According to r²SCAN, CuGe64 in R-3m has a shear modulus of 45 GPa and a Young's modulus of 111 GPa. At the r2SCAN+rVV10 level, NaInS2 in R-3m shows a shear modulus of 35 GPa and a Young's modulus of 86 GPa. According to r2SCAN+D4, SbSe2 in C2/m has a shear modulus of 13 GPa and a Young's modulus of 33 GPa. According to r2SCAN+rVV10, La3Cu2In3 in Cmcm has a shear modulus of 24 GPa and a Young's modulus of 63 GPa. According to r2SCAN+rVV10, pyrochlore In2Ir2O7 has a shear modulus of 89 GPa and a Young's modulus of 236 GPa. At the r2SCAN+rVV10 level, Rb2Ag2SnSe4 in C222 shows a shear modulus of 8 GPa and a Young's modulus of 21 GPa. According to r²SCAN, TaNb8 in I4/mmm has a shear modulus of 30 GPa and a Young's modulus of 84 GPa. At the r²SCAN level, YPd8Au2 in C2/m shows a shear modulus of 48 GPa and a Young's modulus of 131 GPa. At the r2SCAN+rVV10 level, MgHg2S3 in Imm2 shows a shear modulus of 15 GPa and a Young's modulus of 42 GPa. At the r2SCAN+rVV10 level, corundum-type In2O3 shows a shear modulus of 69 GPa and a Young's modulus of 183 GPa. As measured, In2O3 (phase not stated) has a Young's modulus of 160.03 GPa (film, 298 K, crystallised by plasma bombardment at -800 V bias, on glass, 30 nm indentation depth, nanoindentation). At the r²SCAN level, Zr3N in R-3c shows a shear modulus of 69 GPa and a Young's modulus of 178 GPa. According to r²SCAN, alpha-BiB3O6 in C2 has a shear modulus of 32 GPa and a Young's modulus of 79 GPa. At the r2SCAN+rVV10 level, Sr(N3)2 in Fddd shows a shear modulus of 20 GPa and a Young's modulus of 52 GPa. At the r2SCAN+rVV10 level, TiRh2Cu in Fm-3m shows a shear modulus of 66 GPa and a Young's modulus of 181 GPa. At the r²SCAN level, Y3Ni4As4 in Immm shows a shear modulus of 64 GPa and a Young's modulus of 164 GPa. According to r²SCAN, Li6Be3(BO3)4 in P-1 has a shear modulus of 56 GPa and a Young's modulus of 142 GPa. At the r2SCAN+U level, La4Co3O9 in Pnma shows a shear modulus of 48 GPa and a Young's modulus of 127 GPa. At the r²SCAN level, TiNbB2 in Amm2 shows a shear modulus of 198 GPa and a Young's modulus of 468 GPa. At the r2SCAN+rVV10 level, Sc6Sb5Se in C2/m shows a shear modulus of 45 GPa and a Young's modulus of 113 GPa. At the r²SCAN level, CdAlSbTe in R3m shows a shear modulus of 22 GPa and a Young's modulus of 58 GPa. At the r2SCAN+rVV10 level, Ca2Bi2Te5 in P-3m1 shows a shear modulus of 20 GPa and a Young's modulus of 51 GPa. At the r2SCAN+rVV10 level, Ba4BiS2 in Cmcm shows a shear modulus of 17 GPa and a Young's modulus of 44 GPa. According to r2SCAN+rVV10, Tb2In3Sn3 in Pmmm has a shear modulus of 22 GPa and a Young's modulus of 61 GPa. According to r2SCAN+rVV10, ScAl2B6 in P6/mmm has a shear modulus of 112 GPa and a Young's modulus of 283 GPa. At the r²SCAN level, TbMgNi in Cmcm shows a shear modulus of 28 GPa and a Young's modulus of 74 GPa. According to r²SCAN, LiBa4Mo2N7 in P2/c has a shear modulus of 32 GPa and a Young's modulus of 83 GPa. According to r2SCAN+rVV10, Li2PbGeS4 in I-42m has a shear modulus of 23 GPa and a Young's modulus of 59 GPa. At the r2SCAN+rVV10 level, Ho5CoSb2 in Pnma shows a shear modulus of 39 GPa and a Young's modulus of 99 GPa. At the r²SCAN level, TiNbGa in P63/mmc shows a shear modulus of 87 GPa and a Young's modulus of 219 GPa. At the r2SCAN+rVV10 level, Y2GeO2 in I4/mmm shows a shear modulus of 34 GPa and a Young's modulus of 88 GPa. At the r2SCAN+rVV10 level, LuYO3 in Pnma shows a shear modulus of 74 GPa and a Young's modulus of 194 GPa. At the r2SCAN+rVV10 level, ErBiCl6 in C2 shows a shear modulus of 6 GPa and a Young's modulus of 16 GPa.